When a (100)-oriented surface of Ni2SmGe2 in I4/mmm, tetragonal (4.1 Å film) is calculated with r²SCAN, the work function is 3.94 eV.
We ran DFT-LDA on a (11-20)-oriented surface of ZnMg5 in P-6m2, hexagonal (4.7 Å film) and found that its work function is 3.08 eV.
We ran r²SCAN+D3(BJ)-ATM on a (110)-oriented surface of Mo3Nb5 in P4/mmm, tetragonal (11.3 Å film) and found that its work function is 4.52 eV.
When the (101) surface of RhAuIn4 in P4/mmm (14.8 Å film) is calculated with BLYP, the work function is 3.57 eV.
When a (100)-oriented surface of AuZr8 in I4/mmm, tetragonal (9.6 Å film) is calculated with BEEF-vdW, the work function is 3.59 eV.
When a (110)-oriented surface of NaCl-type americium phosphide (6.0 Å film) is calculated with PBEsol+SOC, the work function is 3.29 eV.
When the (001) surface of YPdGe2 in Cmcm (6.4 Å film) is calculated with GGA-PBEsol, the work function is 4.13 eV.
We ran r²SCAN+SOC on a (100)-oriented surface of GaRhSr in P4/nmm, tetragonal (13.1 Å film) and found that its work function is 2.94 eV.